Within SevenNet-l3i5 (machine-learned potential), monoclinic ordered MgSiP1.5Sb0.5 (C2) is found to have a shear modulus (Hill average) of 22.97 GPa, a Young's modulus (Hill average) of 61.18 GPa, a Poisson's ratio (Hill average) of 0.332, a longitudinal speed of sound in a polycrystal of 5.663 km/s, a transverse speed of sound in a polycrystal of 2.841 km/s and an elastic Debye temperature of 332.2 K.
Within MACE-MPA-0 (machine-learned potential), hexagonal Nb4Cu3 (P6/mmm) is found to have a shear modulus (Hill average) of 61.48 GPa, a Young's modulus (Hill average) of 164.5 GPa, an elastic constant C11 of 251.6 GPa, an elastic constant C12 of 136.8 GPa, an elastic constant C13 of 107.1 GPa and an elastic constant C33 of 319.1 GPa.
triclinic ordered In0.5Al0.25Ga0.25Te (P1) was studied in DFT (PBEsol), where its shear modulus (Hill average) equals 15.34 GPa, its Young's modulus (Hill average) equals 37.63 GPa, its Poisson's ratio (Hill average) equals 0.226, its longitudinal speed of sound in a polycrystal equals 2.725 km/s and its transverse speed of sound in a polycrystal equals 1.621 km/s.
In experiments on C (diamond, Fd-3m), the shear modulus is 535.7 GPa (isotropic polycrystal average) and the Young's modulus is 1200 GPa (natural diamond). Within PET-OMAD-S (machine-learned potential), lonsdaleite (C) (P63/mmc) is found to have a shear modulus (Hill average) of 491.3 GPa, a Young's modulus (Hill average) of 1067 GPa, an elastic constant C11 of 1122 GPa, an elastic constant C12 of 133.4 GPa, an elastic constant C13 of 18.92 GPa and an elastic constant C33 of 1277 GPa.